2-atom Zn cluster on the clean buckled-dimer Si(100)-p(2×2) surface, lowest-energy geometry found, no chemical reaction with the support
functional: HSE06+D3(BJ)//r2SCAN+rVV10
remark: the same calculation in r2SCAN+rVV10 missed its lab check
average adatom–adatom binding energy per atom of the cluster, isolated-adatom reference (positive = attractive): 0.16 eV
energy cost of splitting off one atom as an isolated adatom: 0.32 eV
cluster binding energy per atom with respect to atoms in vacuum (> 0 if bound): 1.47 eV